Simulation summary

Ta₅WMo₄(110) (P4/mmm), 9.0 Å film / r2SCAN+D3(BJ) (remark: doubtful) / density of electronic states g(E) within roughly 0.2 eV on either side of the Fermi level 0.678 states/eV per atom
Ga₇Al₃ (C2/m) / SOGGA / density of electronic states g(E) within roughly 0.2 eV on either side of the Fermi level 0.372 states/eV per atom
CaAuBi2 (I4/mmm), (100) surface, 9.4 Å film / DFT-HSE06 / density of electronic states g(E) within roughly 0.2 eV on either side of the Fermi level 0.377 states/eV per atom
Ti5TaN6 (C2/m), (010) surface, 13.5 Å film / DFT-PBEsol / density of electronic states g(E) within roughly 0.2 eV on either side of the Fermi level 0.425 states/eV per atom
Sc₃Se, (001)-oriented film, about 8 Å thick, with Al for the outermost Sc / DFT (LDA) / density of electronic states g(E) within roughly 0.2 eV on either side of the Fermi level 0.756 states/eV per atom
Y₂PTe (R-3m) / DFT-PBEsol / density of electronic states g(E) within roughly 0.2 eV on either side of the Fermi level 0.365 states/eV per atom / avg. Fermi velocity v_F 6.022 10⁵ m/s
IrRhZn₄Si₂(11-20) (P-6m2), 4.0 Å film / DFT (LDA) / density of electronic states g(E) within roughly 0.2 eV on either side of the Fermi level 0.590 states/eV per atom
NbRhSb(110) (F-43m), 4.3 Å film / DFT-PBEsol / density of electronic states g(E) within roughly 0.2 eV on either side of the Fermi level 0.754 states/eV per atom / DOS spin polarization near E_F 23.30 % / max. atomic spin moment m_s 0.411 Bohr magnetons
Sc₄CNO₂(100) (I4/mmm), 9.0 Å film / HISS / density of electronic states g(E) within roughly 0.2 eV on either side of the Fermi level 0.143 states/eV per atom
SrAuIn(100) (Pnma), 7.7 Å film / HSE12s / density of electronic states g(E) within roughly 0.2 eV on either side of the Fermi level 0.619 states/eV per atom
Y₂Pt₂Sn(100) (P4/mbm), 7.6 Å film / HISS+SOC / density of electronic states g(E) within roughly 0.2 eV on either side of the Fermi level 0.491 states/eV per atom
RhAl₃(0001) (P6₃/mmc), 7.7 Å film / DFT-HSE06 / density of electronic states g(E) within roughly 0.2 eV on either side of the Fermi level 0.463 states/eV per atom
InAlPSb (P21/m) / DFT (LDA) / density of electronic states g(E) within roughly 0.2 eV on either side of the Fermi level 0.346 states/eV per atom
NbNi₃(0001) (R-3m), 19.2 Å film / DFT-r2SCAN / density of electronic states g(E) within roughly 0.2 eV on either side of the Fermi level 0.468 states/eV per atom
ZrTiGe (I4/mmm) / DFT-HSE06 / density of electronic states g(E) within roughly 0.2 eV on either side of the Fermi level 0.744 states/eV per atom
MgLaIr2Ge2 (P-3m1), (10-10) surface, 11.2 Å film / DFT-r2SCAN (remark: doubtful) / density of electronic states g(E) within roughly 0.2 eV on either side of the Fermi level 0.586 states/eV per atom
MgLaZn₂In(100) (I-4m2), 4.4 Å film / DFT-PBEsol / density of electronic states g(E) within roughly 0.2 eV on either side of the Fermi level 1.099 states/eV per atom
CaPtGe(001) (P2₁3), 9.6 Å film / DFT-r2SCAN / density of electronic states g(E) within roughly 0.2 eV on either side of the Fermi level 0.503 states/eV per atom
Au₂Sn(101) (I4/mmm), 13.6 Å film / DFT-r2SCAN / density of electronic states g(E) within roughly 0.2 eV on either side of the Fermi level 0.325 states/eV per atom
WMoSi₂C₄ (P3m1) / optB88-vdW / density of electronic states g(E) within roughly 0.2 eV on either side of the Fermi level 0.445 states/eV per atom
Pd₂Au₈Ag(100) (C2/m), 14.0 Å film / HISS (remark: doubtful) / density of electronic states g(E) within roughly 0.2 eV on either side of the Fermi level 0.254 states/eV per atom
BaAu2GaSi (P4/nmm), (100) surface, 9.1 Å film / MS-PBEl (remark: doubtful) / density of electronic states g(E) within roughly 0.2 eV on either side of the Fermi level 0.509 states/eV per atom
ZrPdAg(10-10) (P6₃/mmc), 12.3 Å film / HSE12s / density of electronic states g(E) within roughly 0.2 eV on either side of the Fermi level 0.645 states/eV per atom
CaYZn₄(100) (Immm), 8.8 Å film / r2SCAN+SOC / density of electronic states g(E) within roughly 0.2 eV on either side of the Fermi level 0.799 states/eV per atom